Simulation summary

When V2Pt(001) surface (Fmmm) (film thickness 17.6 Å) is calculated with MGGAC, the near-Fermi-level density of states (DOS, window half-width ≈ 0.2 eV) is 1.248 states/eV per atom.

When Ca5Pd4Au(110) surface (P4/mmm) (film thickness 9.9 Å) is calculated with PBEsol, the near-Fermi-level density of states (DOS, window half-width ≈ 0.2 eV) is 0.367 states/eV per atom.

We ran PBEsol on NbW4Mo2 (Fmm2) and found that its near-Fermi-level density of states (DOS, window half-width ≈ 0.2 eV) is 0.442 states/eV per atom, its arithmetic mean of the Voigt and Reuss shear moduli is 130.7 GPa, its VRH Young's modulus is 340.4 GPa, its Poisson's ratio (Hill) is 0.303, its polycrystalline longitudinal sound velocity is 5.493 km s⁻¹ and its polycrystalline transverse sound velocity is 2.922 km s⁻¹.

We ran LDA on In3Cu2Co2Sb3(11-20) surface (P3m1) (film thickness 8.3 Å) and found that its near-Fermi-level density of states (DOS, window half-width ≈ 0.2 eV) is 0.614 states/eV per atom.

We ran r²SCAN on a thin (0001)-oriented layer of CoNi3Cu2 (thickness t ≈ 12 Å) and found that its near-Fermi-level density of states (DOS, window half-width ≈ 0.2 eV) is 0.964 states/eV per atom, its spin polarization near the Fermi level is -66.04 % and its largest local magnetic moment (spin contribution) is 2.038 Bohr magnetons.

We ran HSE06 on the (100) surface of Ni3B (Cmcm) (5.4 Å film) and found that its near-Fermi-level density of states (DOS, window half-width ≈ 0.2 eV) is 0.415 states/eV per atom.

We ran PBEsol on SrPd2In(11-20) surface (R-3m) (film thickness 11.5 Å) and found that its near-Fermi-level density of states (DOS, window half-width ≈ 0.2 eV) is 0.542 states/eV per atom.

We ran HSE06 on a thin (001)-oriented layer of TiMoAl4 (~12 Å slab cut parallel to {001} of the tetragonal parent structure, with Nb occupying the outermost Ti sites) and found that its near-Fermi-level density of states (DOS, window half-width ≈ 0.2 eV) is 0.427 states/eV per atom.

We ran r²SCAN on UCoGe(010) surface (Pnma) (film thickness 8.7 Å) (remark: doubtful) and found that its near-Fermi-level density of states (DOS, window half-width ≈ 0.2 eV) is 0.926 states/eV per atom, its spin polarization near the Fermi level is 34.91 % and its largest local magnetic moment (spin contribution) is 2.098 Bohr magnetons.

We ran r²SCAN on Zr5C4N(010) surface (Immm) (film thickness 4.6 Å) and found that its near-Fermi-level density of states (DOS, window half-width ≈ 0.2 eV) is 0.277 states/eV per atom.

We ran r²SCAN on Sc2InS(11-20) surface (R3m) (film thickness 7.0 Å) and found that its near-Fermi-level density of states (DOS, window half-width ≈ 0.2 eV) is 0.766 states/eV per atom.

When a thin (001)-oriented layer of Nb2Cu (thickness t ≈ 9 Å) is calculated with r²SCAN, the near-Fermi-level density of states (DOS, window half-width ≈ 0.2 eV) is 0.975 states/eV per atom.